Relaxed structures from a DFT study of an As vacancy near the interface of pseudomorphic In0.5Ga0.5P on GaAs(001)

They can include metastable forms and reference structures, such as a clean host or a free molecule. Learned potentials proposed many of the starting structures, and made any amorphous part.

A periodic cell (As47Ga76In20P48, charge +3), relaxed in r2SCAN:
191
Lattice="11.3359 0 0 0 11.3359 0 0 0 33.8213" pbc="T T T"
Ga 5.668 0.001 0.623
Ga 2.833 2.835 0.586
Ga 8.498 2.834 0.587
Ga 0.001 5.669 0.621
Ga 5.672 5.671 0.622
Ga 2.835 8.507 0.587
Ga 8.502 8.503 0.588
Ga 11.335 11.333 0.622
As 1.406 1.437 2.03
As 7.074 1.438 2.036
As 4.265 4.231 2.03
As 9.927 4.231 2.03
As 1.407 7.111 2.03
As 7.075 7.109 2.036
As 4.263 9.899 2.036
As 9.928 9.898 2.036
Ga 2.838 0.007 3.401
Ga 5.663 2.831 3.444
Ga 11.326 2.825 3.436
Ga 2.845 5.68 3.392
Ga 8.507 5.673 3.401
Ga 11.332 8.498 3.445
Ga 8.496 11.331 3.408
Ga 5.674 8.509 3.451
As 1.422 4.26 4.827
As 7.09 4.26 4.849
As 1.422 9.929 4.849
As 4.249 1.408 4.865
As 9.911 1.407 4.861
As 4.249 7.081 4.859
As 9.912 7.081 4.865
As 7.09 9.928 4.87
Ga 2.821 2.85 6.216
Ga 8.476 2.817 6.242
Ga 0.015 5.656 6.22
Ga 5.694 5.688 6.245
Ga 2.853 8.53 6.241
Ga 11.318 11.311 6.246
Ga 5.669 0.001 6.268
Ga 8.502 8.504 6.265
As 1.455 1.399 7.678
As 7.08 1.417 7.706
As 4.273 4.214 7.677
As 9.898 4.289 7.677
As 1.38 7.11 7.676
As 7.089 7.09 7.705
As 4.254 9.924 7.705
As 9.918 9.914 7.706
Ga 11.042 2.542 8.832
Ga 3.128 5.964 8.832
Ga 5.7 2.843 9.131
Ga 8.469 5.661 9.131
Ga 0.008 8.535 9.13
Ga 5.688 8.523 9.107
Ga 2.826 11.304 9.131
Ga 8.483 11.317 9.108
As 4.272 1.399 10.522
As 9.898 7.109 10.522
As 9.896 1.396 10.595
As 7.084 4.25 10.557
As 4.277 7.113 10.594
As 1.416 9.918 10.557
As 7.084 9.918 10.555
Ga 8.466 2.838 11.985
Ga 5.703 5.665 11.981
Ga 2.831 8.538 11.985
Ga 8.482 8.521 12.006
Ga 0.003 11.301 11.981
Ga 5.687 11.317 12.002
Ga 3.123 2.545 12.288
Ga 11.047 5.957 12.283
As 1.38 1.383 13.435
As 7.092 1.404 13.409
As 9.888 4.217 13.435
As 4.266 4.303 13.431
As 1.466 7.097 13.431
As 7.087 7.081 13.41
As 4.25 9.925 13.411
As 9.909 9.93 13.409
Ga 5.689 2.818 14.845
Ga 5.669 8.503 14.827
Ga 11.32 8.524 14.844
Ga 0.01 2.844 14.873
Ga 2.824 5.658 14.922
Ga 8.476 5.684 14.894
Ga 2.85 11.31 14.895
Ga 8.5 11.335 14.873
As 9.925 1.435 16.25
As 9.928 7.109 16.25
As 7.073 9.897 16.244
As 4.263 1.438 16.25
As 1.405 4.228 16.278
As 7.071 4.229 16.261
As 4.266 7.112 16.251
As 1.405 9.894 16.261
Ga 11.331 0.003 17.673
Ga 2.842 2.826 17.715
Ga 8.504 2.83 17.708
Ga 5.664 5.672 17.674
Ga 11.327 5.676 17.679
Ga 2.837 8.498 17.71
Ga 8.497 8.507 17.702
Ga 5.672 11.331 17.666
P 1.472 1.331 18.974
P 7.139 1.332 18.971
P 4.197 4.333 18.976
P 9.861 4.335 18.974
P 1.47 7.003 18.975
P 7.14 7.003 18.971
P 4.197 10.003 18.971
P 9.862 10.002 18.971
Ga 8.501 0 20.421
In -0.001 2.834 20.407
In 5.67 2.833 20.409
Ga 2.833 5.668 20.422
Ga 8.499 5.67 20.423
In 5.668 8.502 20.406
In 11.334 8.505 20.409
Ga 2.835 11.334 20.423
P 4.119 1.429 21.807
P 9.786 1.429 21.807
P 1.547 4.239 21.807
P 7.217 4.24 21.809
P 4.119 7.097 21.807
P 9.786 7.098 21.808
P 1.548 9.908 21.809
P 7.216 9.907 21.807
In -0.001 0.001 23.226
In 5.668 0 23.225
Ga 2.834 2.834 23.245
Ga 8.502 2.835 23.245
In -0.001 5.669 23.225
In 5.667 5.669 23.226
Ga 2.833 8.502 23.245
Ga 8.501 8.503 23.245
P 1.534 1.42 24.639
P 7.202 1.419 24.639
P 4.133 4.25 24.639
P 9.801 4.25 24.639
P 1.534 7.087 24.639
P 7.202 7.087 24.639
P 4.133 9.918 24.639
P 9.801 9.918 24.639
Ga 2.834 0.001 26.052
Ga 8.501 0.001 26.052
In 0 2.835 26.068
In 5.668 2.835 26.067
Ga 2.833 5.669 26.052
Ga 8.501 5.669 26.052
In 0 8.503 26.068
In 5.668 8.503 26.068
P 4.133 1.405 27.471
P 9.801 1.405 27.471
P 1.534 4.264 27.47
P 7.202 4.264 27.471
P 4.133 7.073 27.471
P 9.801 7.073 27.471
P 1.534 9.932 27.471
P 7.202 9.932 27.471
In 0 0.001 28.91
In 5.668 0.001 28.91
Ga 2.834 2.835 28.859
Ga 8.501 2.835 28.859
In 0 5.669 28.91
In 5.668 5.669 28.91
Ga 2.834 8.503 28.859
Ga 8.502 8.503 28.859
P 1.549 1.444 30.302
P 7.217 1.443 30.302
P 4.118 4.227 30.302
P 9.787 4.226 30.302
P 1.549 7.111 30.302
P 7.217 7.111 30.302
P 4.119 9.894 30.302
P 9.787 9.894 30.302
Ga 2.834 0.002 31.682
Ga 8.502 0.001 31.683
In 5.667 2.835 31.726
In 11.335 2.834 31.726
Ga 2.835 5.67 31.683
Ga 8.503 5.669 31.682
In 0 8.502 31.725
In 5.668 8.503 31.726
P 4.19 1.328 33.137
P 9.857 1.328 33.138
P 1.478 4.341 33.136
P 7.146 4.341 33.135
P 4.191 6.997 33.138
P 9.858 6.997 33.137
P 1.478 10.009 33.135
P 7.146 10.009 33.138

A periodic cell (As47Ga76In20P48, charge -1), relaxed in r2SCAN:
191
Lattice="11.3359 0 0 0 11.3359 0 0 0 33.8213" pbc="T T T"
Ga 8.53 2.813 0.648
Ga 2.858 8.477 0.648
Ga 2.868 2.804 0.66
Ga 0.028 5.645 0.677
Ga 5.696 5.645 0.686
Ga 8.529 8.479 0.654
Ga 0.027 11.312 0.686
Ga 5.692 11.316 0.681
As 1.44 1.402 2.091
As 7.104 1.415 2.079
As 4.303 4.2 2.091
As 9.966 4.202 2.076
As 1.435 7.077 2.078
As 7.11 7.075 2.09
As 4.29 9.871 2.078
As 9.965 9.866 2.089
Ga 0.04 2.812 3.526
Ga 5.722 2.812 3.544
Ga 2.86 5.633 3.485
Ga 8.549 5.636 3.494
Ga 0.036 8.463 3.537
Ga 5.694 8.473 3.52
Ga 2.862 11.287 3.503
Ga 8.535 11.315 3.48
As 4.273 1.387 4.91
As 9.956 1.384 4.911
As 1.449 4.236 4.929
As 7.169 4.223 4.947
As 4.277 7.042 4.91
As 9.972 7.025 4.944
As 1.462 9.857 4.95
As 7.127 9.894 4.904
Ga 2.865 2.808 6.348
Ga 5.706 5.637 6.325
Ga 8.544 8.466 6.324
Ga 0.037 11.309 6.332
Ga 5.7 11.309 6.314
Ga 8.62 2.821 6.398
Ga 0.05 5.623 6.42
Ga 2.852 8.392 6.397
As 1.42 1.405 7.745
As 7.135 1.385 7.714
As 4.282 4.249 7.734
As 7.126 7.054 7.737
As 4.288 9.875 7.715
As 9.959 9.879 7.739
As 10.08 4.162 7.898
As 1.51 6.932 7.895
Ga 5.689 2.795 9.093
Ga 8.523 5.593 9.143
Ga 0.08 8.482 9.144
Ga 5.706 8.492 9.142
Ga 2.874 11.323 9.096
Ga 8.521 11.304 9.145
Ga 0.253 2.788 9.497
Ga 2.903 5.425 9.477
As 4.138 1.537 10.493
As 9.88 7.128 10.522
As 9.893 1.372 10.569
As 7.043 4.253 10.554
As 4.307 7.123 10.566
As 1.415 9.962 10.555
As 7.033 9.974 10.553
Ga 2.352 3.349 11.011
Ga 5.565 0.103 11.945
Ga 8.459 2.815 11.921
Ga 2.853 8.546 11.918
Ga 0.006 0.049 12.024
Ga 5.622 5.666 12.019
Ga 8.445 8.559 11.988
Ga 11.082 5.917 12.21
As 1.492 1.605 13.177
As 4.044 4.2 13.174
As 7.037 1.446 13.377
As 9.865 4.223 13.399
As 1.454 7.123 13.39
As 7.071 7.095 13.389
As 9.895 9.947 13.387
As 4.209 9.977 13.377
Ga 2.761 0.127 14.709
Ga 0.045 2.796 14.722
Ga 5.532 2.899 14.662
Ga 8.465 0.028 14.804
Ga 2.864 5.624 14.765
Ga 8.46 5.693 14.835
Ga 5.638 8.537 14.759
Ga 11.307 8.539 14.788
As 4.227 1.471 16.175
As 9.912 1.468 16.182
As 1.384 4.246 16.187
As 6.998 4.232 16.163
As 4.232 7.124 16.181
As 9.919 7.118 16.215
As 7.048 9.918 16.203
As 1.398 9.962 16.167
Ga 5.634 0.032 17.58
Ga 11.307 0.022 17.586
Ga 2.81 2.855 17.619
Ga 8.462 2.854 17.6
Ga 5.642 5.693 17.586
Ga 11.327 5.674 17.6
Ga 2.81 8.536 17.603
Ga 8.48 8.521 17.633
P 1.451 1.349 18.924
P 7.118 1.35 18.919
P 9.833 4.347 18.916
P 4.176 4.355 18.925
P 1.459 7.024 18.92
P 7.12 7.014 18.927
P 4.174 10.025 18.919
P 9.846 10.021 18.928
In 11.311 2.848 20.334
In 5.65 2.853 20.337
In 5.647 8.521 20.335
In 11.321 8.517 20.34
Ga 2.814 0.015 20.358
Ga 8.482 0.017 20.358
Ga 2.82 5.688 20.359
Ga 8.485 5.68 20.361
P 4.109 1.441 21.771
P 9.776 1.439 21.774
P 1.534 4.247 21.767
P 7.205 4.245 21.776
P 4.112 7.111 21.775
P 9.778 7.107 21.773
P 1.537 9.913 21.776
P 7.203 9.914 21.773
In 5.658 0.01 23.182
In 11.327 0.008 23.183
Ga 2.823 2.842 23.203
Ga 8.493 2.84 23.208
In 5.66 5.677 23.184
In 11.328 5.676 23.182
Ga 2.826 8.51 23.208
Ga 8.493 8.509 23.205
P 1.532 1.419 24.62
P 7.199 1.418 24.622
P 4.131 4.252 24.619
P 9.8 4.252 24.62
P 1.532 7.086 24.621
P 7.201 7.087 24.622
P 4.132 9.921 24.621
P 9.8 9.919 24.62
Ga 2.834 0 26.039
Ga 8.502 -0.001 26.039
Ga 2.834 5.667 26.039
Ga 8.503 5.667 26.039
In 0 2.835 26.053
In 5.667 2.836 26.052
In 0 8.503 26.053
In 5.668 8.504 26.053
P 4.141 1.399 27.468
P 9.809 1.398 27.468
P 1.541 4.257 27.469
P 7.21 4.257 27.469
P 4.141 7.066 27.468
P 9.81 7.066 27.469
P 1.541 9.924 27.469
P 7.209 9.925 27.469
Ga 2.843 2.825 28.871
Ga 8.512 2.825 28.872
In 0.01 5.661 28.924
In 5.678 5.662 28.922
Ga 2.843 8.492 28.872
Ga 8.511 8.493 28.871
In 0.009 11.329 28.922
In 5.677 11.33 28.923
P 1.564 1.429 30.315
P 7.232 1.429 30.317
P 4.137 4.21 30.314
P 9.806 4.209 30.317
P 1.565 7.096 30.319
P 7.232 7.098 30.316
P 4.136 9.878 30.316
P 9.803 9.879 30.315
Ga 2.855 5.649 31.722
Ga 8.52 5.653 31.719
Ga 2.852 11.32 31.719
Ga 8.521 11.319 31.721
In 0.021 2.818 31.77
In 5.686 2.82 31.766
In 0.017 8.488 31.766
In 5.686 8.488 31.768
P 4.214 1.305 33.164
P 9.883 1.303 33.168
P 1.51 4.315 33.171
P 7.17 4.321 33.166
P 4.216 6.972 33.168
P 9.881 6.974 33.166
P 1.502 9.989 33.166
P 7.171 9.988 33.17

A periodic cell (As47Ga76In20P48, charge +3), relaxed in r2SCAN:
191
Lattice="11.3359 0 0 0 11.3359 0 0 0 33.8213" pbc="T T T"
Ga 2.84 2.828 0.633
Ga 8.505 2.836 0.622
Ga 2.832 8.499 0.622
Ga 8.502 8.502 0.63
Ga 0.003 0.003 0.655
Ga 5.669 0 0.663
Ga 5.666 5.666 0.655
Ga 11.332 5.673 0.666
As 1.409 1.431 2.064
As 7.081 1.442 2.057
As 4.271 4.228 2.063
As 9.922 4.234 2.063
As 1.403 7.115 2.064
As 7.066 7.104 2.057
As 4.26 9.891 2.056
As 9.933 9.906 2.056
Ga 8.507 0.005 3.457
Ga 0.009 2.842 3.493
Ga 5.688 2.836 3.504
Ga 2.826 5.66 3.452
Ga 8.484 5.668 3.463
Ga 0.001 8.522 3.505
Ga 5.664 8.498 3.5
Ga 2.834 11.318 3.462
As 4.264 1.393 4.87
As 9.923 1.421 4.886
As 1.421 4.261 4.891
As 7.089 4.261 4.927
As 4.236 7.07 4.886
As 9.896 7.098 4.871
As 1.422 9.929 4.928
As 7.089 9.928 4.884
Ga 0.001 0.039 6.34
Ga 2.859 2.809 6.277
Ga 8.539 2.835 6.336
Ga 5.631 5.668 6.339
Ga 11.309 5.695 6.28
Ga 2.833 8.466 6.336
Ga 8.493 8.512 6.31
Ga 5.676 11.329 6.313
As 7.095 1.425 7.719
As 1.433 1.478 7.744
As 4.194 4.234 7.742
As 9.976 4.268 7.742
As 1.397 7.033 7.742
As 7.072 7.084 7.719
As 4.246 9.909 7.719
As 9.924 9.932 7.719
Ga 8.567 0.068 9.145
Ga 5.679 2.857 9.112
Ga 8.49 5.648 9.112
Ga 5.603 8.439 9.145
Ga 0.02 8.515 9.112
Ga 2.812 11.326 9.113
Ga 0.352 3.19 9.213
Ga 2.485 5.322 9.207
As 4.283 1.388 10.507
As 10.069 1.571 10.475
As 7.083 4.251 10.544
As 4.103 6.941 10.474
As 9.887 7.12 10.506
As 1.415 9.919 10.545
As 7.084 9.919 10.507
Ga 11.31 0.025 11.916
Ga 8.525 2.81 11.92
Ga 5.644 5.694 11.916
Ga 2.858 8.48 11.92
Ga 8.47 8.533 11.973
Ga 5.698 11.306 11.97
Ga 3.055 2.615 12.164
Ga 11.12 5.885 12.153
As 1.386 1.391 13.39
As 7.11 1.408 13.359
As 9.895 4.226 13.389
As 4.261 4.297 13.389
As 1.457 7.093 13.388
As 7.068 7.079 13.36
As 4.246 9.908 13.36
As 9.911 9.949 13.358
Ga 8.501 0.001 14.825
Ga 0.011 2.847 14.813
Ga 5.689 2.817 14.78
Ga 8.478 5.687 14.825
Ga 5.666 8.502 14.781
Ga 11.317 8.524 14.779
Ga 2.851 11.314 14.826
Ga 2.821 5.657 14.862
As 4.268 1.434 16.204
As 9.929 1.44 16.21
As 1.404 4.229 16.239
As 7.071 4.229 16.209
As 4.263 7.11 16.212
As 9.923 7.114 16.203
As 1.404 9.896 16.209
As 7.072 9.897 16.208
Ga 11.334 0.003 17.627
Ga 5.665 5.669 17.628
Ga 11.325 5.678 17.63
Ga 5.67 11.333 17.624
Ga 2.843 2.825 17.665
Ga 8.503 2.833 17.662
Ga 2.833 8.5 17.663
Ga 8.497 8.506 17.658
P 1.475 1.329 18.941
P 7.141 1.333 18.939
P 4.196 4.333 18.942
P 9.858 4.34 18.94
P 1.469 7.003 18.942
P 7.141 7.001 18.939
P 4.194 10.005 18.939
P 9.862 10.005 18.938
Ga 8.502 0.001 20.391
In -0.001 2.835 20.366
In 5.67 2.833 20.372
Ga 2.832 5.667 20.391
Ga 8.498 5.67 20.394
In 5.666 8.502 20.367
In 11.333 8.506 20.372
Ga 2.835 11.333 20.394
P 4.12 1.432 21.785
P 9.788 1.434 21.782
P 1.547 4.235 21.783
P 7.216 4.236 21.786
P 4.119 7.1 21.782
P 9.787 7.101 21.785
P 1.548 9.904 21.786
P 7.216 9.904 21.782
In -0.001 0.002 23.203
In 5.668 -0.001 23.203
Ga 2.833 2.833 23.23
Ga 8.502 2.835 23.23
In 5.666 5.669 23.203
In 11.335 5.668 23.203
Ga 2.833 8.501 23.23
Ga 8.501 8.503 23.229
P 1.534 1.416 24.626
P 7.203 1.416 24.625
P 4.133 4.252 24.625
P 9.802 4.253 24.626
P 1.534 7.083 24.626
P 7.201 7.084 24.625
P 4.134 9.92 24.625
P 9.802 9.921 24.625
Ga 8.502 0 26.053
In 0 2.834 26.061
In 5.669 2.834 26.061
Ga 2.834 5.667 26.053
Ga 8.501 5.668 26.053
In 0 8.503 26.061
In 5.668 8.502 26.061
Ga 2.834 11.335 26.053
P 4.135 1.407 27.466
P 9.803 1.407 27.468
P 1.534 4.26 27.468
P 7.202 4.26 27.469
P 4.134 7.075 27.468
P 9.802 7.076 27.467
P 1.534 9.928 27.469
P 7.202 9.928 27.467
In 0.001 0.001 28.921
In 5.668 0 28.919
Ga 2.835 2.833 28.874
Ga 8.503 2.834 28.876
In 0 5.668 28.918
In 5.667 5.668 28.921
Ga 2.834 8.5 28.876
Ga 8.502 8.502 28.875
P 1.55 1.442 30.31
P 7.217 1.439 30.309
P 4.119 4.226 30.309
P 9.79 4.229 30.309
P 1.547 7.106 30.31
P 7.216 7.109 30.309
P 4.121 9.895 30.309
P 9.788 9.896 30.309
Ga 2.835 -0.001 31.711
Ga 8.503 0 31.713
Ga 2.832 5.665 31.713
Ga 8.502 5.668 31.711
In 0.004 2.838 31.753
In 5.668 2.833 31.751
In 0 8.502 31.751
In 5.669 8.502 31.753
P 4.193 1.327 33.154
P 9.862 1.332 33.151
P 1.478 4.34 33.165
P 7.146 4.339 33.151
P 4.189 6.994 33.151
P 9.857 6.998 33.154
P 1.478 10.007 33.151
P 7.146 10.008 33.157

A periodic cell (As47Ga76In20P48, charge +2, net moment 1 μB), relaxed in r2SCAN:
191
Lattice="11.3359 0 0 0 11.3359 0 0 0 33.8213" pbc="T T T"
Ga 2.834 2.857 0.633
Ga 8.495 2.859 0.633
Ga 2.83 8.528 0.632
Ga 8.502 8.528 0.634
Ga 5.666 0.028 0.669
Ga 11.333 0.023 0.663
Ga 5.665 5.691 0.662
Ga 11.332 5.702 0.671
As 1.402 1.463 2.067
As 7.068 1.47 2.079
As 4.262 4.257 2.072
As 9.925 4.258 2.067
As 7.071 7.132 2.066
As 1.396 7.151 2.08
As 4.254 9.928 2.07
As 9.928 9.93 2.074
Ga 2.825 5.698 3.449
Ga 2.832 0.035 3.464
Ga 8.505 0.036 3.466
Ga 5.665 2.868 3.517
Ga 11.331 2.861 3.496
Ga 8.504 5.703 3.456
Ga 5.67 8.536 3.492
Ga 0.001 8.56 3.527
As 4.231 1.446 4.915
As 9.919 1.448 4.914
As 1.419 4.284 4.891
As 7.109 4.286 4.912
As 4.235 7.113 4.882
As 9.914 7.112 4.901
As 1.405 10.016 4.943
As 7.086 9.962 4.894
Ga 5.665 0.034 6.309
Ga 2.782 2.841 6.327
Ga 8.528 2.863 6.345
Ga 5.68 5.719 6.281
Ga 11.311 5.664 6.298
Ga 8.506 8.548 6.302
Ga 2.844 8.562 6.285
Ga 0.007 0.122 6.409
As 7.086 1.443 7.732
As 4.275 4.236 7.702
As 1.374 7.136 7.691
As 7.066 7.138 7.707
As 4.233 9.97 7.729
As 9.928 9.954 7.734
As 9.944 4.284 7.782
As 1.361 1.611 7.902
Ga 3.082 5.947 8.877
Ga 2.78 0.036 9.132
Ga 8.531 0.049 9.142
Ga 8.483 5.723 9.103
Ga 5.684 8.57 9.124
Ga 5.706 2.866 9.164
Ga 11.309 8.524 9.165
Ga 0.064 3.199 9.504
As 4.275 1.397 10.527
As 9.946 7.035 10.542
As 9.95 1.472 10.567
As 7.13 4.252 10.556
As 4.29 7.125 10.581
As 1.418 9.915 10.557
As 7.131 9.923 10.553
Ga 0.06 5.287 11.605
Ga 5.705 5.642 11.948
Ga 11.307 11.315 11.948
Ga 8.49 2.786 12.014
Ga 2.778 8.459 11.994
Ga 8.527 8.458 11.972
Ga 5.676 11.282 11.987
Ga 3.036 2.592 12.202
As 1.356 6.878 13.209
As 9.94 4.231 13.335
As 1.379 1.355 13.418
As 7.073 1.363 13.4
As 4.264 4.274 13.396
As 7.092 7.058 13.38
As 4.228 9.878 13.378
As 9.918 9.894 13.377
Ga 0.003 8.38 14.687
Ga 5.675 2.79 14.806
Ga 11.311 2.832 14.795
Ga 8.526 5.642 14.795
Ga 2.783 5.659 14.803
Ga 5.662 8.47 14.787
Ga 8.503 11.293 14.835
Ga 2.839 11.274 14.851
As 4.253 1.406 16.219
As 9.927 1.405 16.209
As 1.403 4.201 16.214
As 7.09 4.206 16.196
As 4.245 7.07 16.193
As 9.936 7.071 16.197
As 1.385 9.805 16.166
As 7.068 9.862 16.215
Ga 5.662 5.636 17.606
Ga 11.333 5.638 17.622
Ga 2.828 8.465 17.648
Ga 8.503 8.468 17.647
Ga 5.667 11.304 17.627
Ga 11.333 11.279 17.595
Ga 2.826 2.804 17.661
Ga 8.501 2.802 17.656
P 1.465 1.286 18.922
P 7.137 1.307 18.94
P 4.193 4.307 18.934
P 9.858 4.308 18.938
P 1.468 6.972 18.94
P 7.135 6.97 18.928
P 4.186 9.972 18.933
P 9.86 9.97 18.933
In 5.666 2.811 20.367
In 11.334 2.799 20.355
Ga 2.833 5.643 20.386
Ga 8.496 5.643 20.385
In 5.666 8.475 20.359
In 11.334 8.477 20.367
Ga 2.83 11.308 20.384
Ga 8.502 11.311 20.384
P 4.112 1.411 21.779
P 9.783 1.411 21.782
P 1.542 4.211 21.776
P 7.21 4.218 21.784
P 4.116 7.08 21.781
P 9.78 7.079 21.781
P 1.542 9.885 21.784
P 7.21 9.884 21.779
Ga 2.83 2.817 23.225
Ga 8.499 2.819 23.226
In 11.333 5.649 23.196
In 5.665 5.654 23.203
Ga 2.831 8.486 23.226
Ga 8.498 8.487 23.225
In 5.665 11.32 23.198
In 11.333 11.321 23.203
P 1.528 1.407 24.627
P 7.195 1.407 24.625
P 4.127 4.241 24.625
P 9.796 4.242 24.625
P 1.527 7.073 24.623
P 7.196 7.076 24.627
P 4.128 9.91 24.625
P 9.795 9.909 24.626
Ga 2.829 5.662 26.05
In 5.665 2.829 26.062
In 11.333 2.83 26.062
Ga 8.499 5.664 26.051
In 5.665 8.498 26.062
In 11.333 8.496 26.061
Ga 2.831 11.331 26.051
Ga 8.498 11.331 26.051
P 4.127 1.407 27.471
P 9.796 1.407 27.47
P 1.527 4.263 27.471
P 7.196 4.263 27.471
P 4.127 7.075 27.469
P 9.796 7.075 27.471
P 1.527 9.93 27.471
P 7.195 9.931 27.471
In 5.665 0.006 28.923
In 11.333 0.007 28.924
Ga 2.83 2.84 28.875
Ga 8.499 2.84 28.875
In 5.665 5.674 28.922
In 11.333 5.673 28.922
Ga 2.831 8.507 28.875
Ga 8.498 8.508 28.875
P 1.541 1.455 30.317
P 7.21 1.452 30.314
P 4.113 4.238 30.315
P 9.782 4.237 30.316
P 1.542 7.12 30.314
P 7.209 7.121 30.315
P 4.114 9.905 30.315
P 9.781 9.906 30.315
Ga 2.831 0.016 31.713
Ga 8.499 0.016 31.714
Ga 2.831 5.684 31.715
Ga 8.499 5.684 31.713
In 5.665 2.85 31.754
In 11.334 2.853 31.761
In 5.666 8.519 31.758
In 11.334 8.518 31.753
P 4.187 1.349 33.161
P 9.851 1.349 33.163
P 1.474 4.366 33.169
P 7.14 4.36 33.159
P 4.184 7.017 33.163
P 9.853 7.019 33.16
P 1.472 10.028 33.159
P 7.141 10.03 33.165

A periodic cell (As47Ga76In20P48, charge -4, net moment 1 μB), relaxed in r2SCAN:
191
Lattice="11.3359 0 0 0 11.3359 0 0 0 33.8213" pbc="T T T"
Ga 2.816 2.881 0.639
Ga 8.49 2.877 0.65
Ga 2.821 8.545 0.649
Ga 8.488 8.545 0.644
Ga 5.655 0.039 0.678
Ga 11.323 0.04 0.68
Ga 5.654 5.707 0.68
Ga 11.323 5.708 0.678
As 1.385 1.491 2.071
As 7.052 1.482 2.076
As 4.236 4.275 2.074
As 9.915 4.275 2.079
As 1.386 7.149 2.076
As 7.056 7.152 2.073
As 4.245 9.945 2.08
As 9.911 9.941 2.077
Ga 8.486 0.049 3.486
Ga 2.816 0.061 3.48
Ga 5.637 2.879 3.521
Ga 11.32 2.884 3.533
Ga 2.812 5.714 3.493
Ga 8.486 5.718 3.485
Ga 5.649 8.546 3.526
Ga 11.316 8.547 3.527
As 4.218 1.463 4.926
As 9.888 1.462 4.915
As 1.406 4.301 4.927
As 7.05 4.311 4.895
As 4.22 7.13 4.915
As 9.898 7.12 4.917
As 1.397 9.995 4.896
As 7.068 9.975 4.911
Ga 8.457 2.892 6.329
Ga 8.48 8.549 6.346
Ga 2.799 8.57 6.33
Ga 5.643 0.048 6.353
Ga 11.32 0.062 6.357
Ga 2.81 2.881 6.387
Ga 5.632 5.707 6.355
Ga 11.317 5.71 6.372
As 9.848 4.296 7.73
As 7.052 7.132 7.74
As 1.391 7.178 7.73
As 9.895 9.971 7.742
As 1.359 1.487 7.793
As 7.049 1.471 7.756
As 4.207 4.326 7.789
As 4.219 9.973 7.757
Ga 2.792 0.048 9.202
Ga 8.469 0.031 9.179
Ga 5.633 2.888 9.201
Ga 11.248 2.945 9.242
Ga 2.743 5.767 9.237
Ga 8.522 5.779 9.202
Ga 5.652 8.549 9.178
Ga 11.237 8.495 9.201
As 9.877 1.42 10.582
As 4.208 1.472 10.625
Ga 1.462 4.221 10.553
As 7.112 4.268 10.578
As 4.262 7.14 10.58
As 1.407 9.898 10.578
As 7.094 9.918 10.582
As 10.085 6.932 10.654
Ga 8.59 8.415 11.897
Ga 0.001 0.003 11.974
Ga 5.661 0.006 11.985
Ga 5.666 5.668 11.973
Ga 2.757 2.913 12.097
Ga 8.564 2.893 12.067
Ga 2.776 8.438 12.065
As 10.119 4.374 13.218
As 1.307 6.856 13.208
As 7.107 1.4 13.395
As 7.135 7.053 13.379
As 4.248 9.907 13.395
As 9.938 9.876 13.378
As 1.418 1.367 13.457
As 4.29 4.258 13.457
Ga 11.267 2.858 14.724
Ga 8.603 5.565 14.718
Ga 0.089 8.38 14.671
Ga 5.706 2.819 14.804
Ga 2.801 5.726 14.763
Ga 5.692 8.469 14.757
Ga 2.832 11.287 14.846
Ga 8.526 11.298 14.799
As 4.269 1.417 16.224
As 9.942 1.409 16.215
As 1.412 4.207 16.186
As 7.126 4.215 16.217
As 4.279 7.083 16.216
As 9.949 7.072 16.174
As 1.399 9.823 16.21
As 7.085 9.87 16.213
Ga 2.824 2.822 17.62
Ga 8.517 2.799 17.638
Ga 0.009 5.638 17.574
Ga 5.689 5.64 17.588
Ga 2.846 8.467 17.636
Ga 8.525 8.457 17.607
Ga 0.006 11.291 17.586
Ga 5.674 11.309 17.603
P 1.474 1.299 18.934
P 4.2 4.311 18.935
P 9.875 4.309 18.944
P 1.476 6.964 18.943
P 7.154 6.972 18.94
P 4.198 9.977 18.948
P 9.864 9.968 18.939
P 7.143 1.302 18.951
In 0.005 2.802 20.34
In 5.664 2.809 20.341
In 0.004 8.47 20.339
In 5.674 8.471 20.34
Ga 2.837 5.638 20.362
Ga 8.509 5.638 20.363
Ga 2.834 11.312 20.364
Ga 8.504 11.301 20.364
P 4.114 1.41 21.788
P 9.783 1.405 21.784
P 1.545 4.21 21.788
P 7.21 4.214 21.786
P 4.116 7.075 21.783
P 9.786 7.075 21.788
P 1.542 9.882 21.786
P 7.211 9.879 21.79
Ga 2.83 2.814 23.212
Ga 8.498 2.812 23.207
In 5.663 5.647 23.186
In 11.333 5.644 23.186
Ga 2.831 8.482 23.206
Ga 8.499 8.48 23.211
In 5.662 11.315 23.186
In 11.331 11.315 23.187
P 1.52 1.403 24.63
P 7.189 1.404 24.628
P 4.123 4.236 24.63
P 9.79 4.233 24.627
P 1.522 7.072 24.628
P 7.189 7.071 24.63
P 4.122 9.903 24.627
P 9.79 9.903 24.629
Ga 2.828 5.664 26.04
Ga 8.496 5.661 26.039
Ga 2.828 11.33 26.04
Ga 8.495 11.331 26.04
In 5.661 2.827 26.057
In 11.328 2.827 26.057
In 5.661 8.495 26.056
In 11.329 8.494 26.056
P 4.117 1.405 27.474
P 9.785 1.405 27.475
P 1.519 4.265 27.474
P 7.187 4.265 27.474
P 4.118 7.074 27.474
P 9.786 7.073 27.474
P 1.519 9.933 27.473
P 7.187 9.933 27.474
In 5.659 0.011 28.925
In 11.327 0.011 28.924
Ga 2.827 2.848 28.874
Ga 8.493 2.847 28.873
In 5.66 5.679 28.924
In 11.327 5.679 28.925
Ga 2.826 8.516 28.873
Ga 8.495 8.515 28.873
P 1.53 1.463 30.317
P 7.198 1.463 30.317
P 4.104 4.245 30.32
P 9.77 4.244 30.319
P 1.531 7.132 30.316
P 7.199 7.131 30.316
P 4.103 9.912 30.32
P 9.772 9.912 30.32
Ga 2.822 0.029 31.721
Ga 8.491 0.03 31.72
Ga 2.823 5.699 31.718
Ga 8.49 5.697 31.721
In 5.657 2.861 31.77
In 11.322 2.859 31.768
In 5.656 8.528 31.768
In 11.325 8.529 31.769
P 4.17 1.36 33.166
P 9.838 1.359 33.167
P 1.458 4.378 33.157
P 7.128 4.375 33.165
P 4.171 7.028 33.167
P 9.839 7.027 33.165
P 1.461 10.043 33.165
P 7.128 10.043 33.161
